Computed values

Within rev-vdW-DF2, Mn on Pt's site in free-standing monolayer 1T-PtSe2 (remark: a lower bound, as the guest's own compounds aren't counted; not checked against measurements) is found to have a formation enthalpy of the neutral defect, ΔH_f(q = 0), Pt-rich, Mn chemical potential set by α-Mn of -0.02 eV and a formation enthalpy of the neutral defect, ΔH_f(q = 0), Se-rich, Mn chemical potential set by α-Mn of -0.90 eV.
Within r2SCAN, flat-held layered hexagonal AlN containing P substituents on 8.33% of anion sites (variable-cell relaxation to zero stress, Al48P4N44 supercell) (remark: the same calculation in HSE06 missed its lab check) is found to have a calculated bandgap (counting any defect levels) of 3.25 eV.
P at the fcc Cu Σ13 (431)[-111] symmetric tilt boundary (1 solute atom per 0.98 nm²) was studied in r2SCAN (remark: this method missed its lab check), where its min E_seg vs. substitutional solute in bulk Cu (E_seg < 0: segregation favored) equals -0.87 eV.
Tc on Si's site in alpha-quartz SiO2 [P3221] (net spin 3 μB at charge 0 and 4 μB at charge -1) was studied in HISS (remark: such values missed their lab check), where its vertical PL energy, conduction band electron captured by the defect at q = 0 equals 1.86 eV, its optical ionization energy (vertical) for electron detrapping from charge -1 equals 5.27 eV, its photon energy of vertical emission on hole capture at charge -1, if radiative equals 3.70 eV and its vertical optical ionization energy, hole to the valence band, initial charge state 0 equals 7.11 eV.
C-substituted AlAs (F-43m, 3.12% C occupancy on the As site, 6.8×10²⁰ cm⁻³) (neutral dopants in a periodic supercell, undoped r2SCAN lattice parameters, without SOC) was studied in LAK on r2SCAN geometries (remark: the same calculation in HSE06 missed its lab check), where its calculated bandgap shift of the undoped host with the same number of holes and a uniform compensating background equals 0.021 eV, its optical effective mass m*_opt of the dopant-free host with as many holes and a uniform neutralizing background equals 0.571 m0 and its unscreened free-carrier plasma energy of the dopant-free host under p-type jellium doping to the same carrier concentration equals 1.28 eV.
Within PBEsol, SrTiO3 perovskite (space group R3c, zero stress, pseudocubic axes with a ≤ b ≤ c) (remark: the same calculation in r2SCAN+rVV10 missed its lab check; functionals disagree on whether it's polar; the soft mode is very sensitive to the pseudopotentials; the cell is polar, so this may be a frozen ferroelectric's response; its symmetry isn't settled; omits the quantum motion that keeps real SrTiO3 non-polar) is found to have a relative contribution of the soft mode to the lattice dielectric constant along a of 0.39, a soft-mode share of the b-axis lattice permittivity of 0.39 and a relative contribution of the soft mode to the lattice dielectric constant along c of 0.39.
Within r2SCAN, an O atom (bonded to 3 In; to 4 In without the defect; 2.68 Å from the defect) at an O vacancy (charge 0; the missing O was bonded to 4 In; nearest metals In at 1.7 Å, In at 2.2 Å, In at 2.4 Å, In at 2.8 Å and In at 3.3 Å) in amorphous oxide of In and Ga in the atomic ratio 3:1 (remark: such values missed their lab check; a learned potential made the glass; it may ionize in a larger cell) is found to have a NQCC C_Q for ¹⁷O of 3.01 MHz and an asymmetry parameter η of the electric field gradient tensor of 0.64.
A Zn atom (bonded to 4 O; 3.26 Å from the defect) at an O vacancy (charge +2; the missing O was bonded to 1 In, 1 Ga and 2 Zn; nearest metals Zn at 1.5 Å, Ga at 2.3 Å, In at 2.4 Å, Ga at 3.2 Å and Zn at 3.3 Å) in InGaZnO4 (amorphous, low density, 5.53 g/cm³) was studied in LAK on r2SCAN geometries (remark: such values missed their lab check; a learned potential made the glass; the sign means little, as η is near 1), where its QCC C_Q for Zn-67 equals 16.9 MHz.